| formula | symmetry | functional | result |
|---|---|---|---|
| scandium copper carbide (Sc6CuC4) | Cmcm, no. 63 | DFT-r2SCAN | imaginary part of the dielectric constant due to interband transitions at 3 eV 9.5; imaginary part of the dielectric constant due to interband transitions at 5 eV 7.5 |
| sodium cerium yttrium oxide (Na3CeY2O6) | C2/m, no. 12 | r2SCAN+U | O 2p PDOS per atom integrated over occupied states 5.0; VBM-referenced center of mass of the occupied O 2p partial DOS -4.28 eV |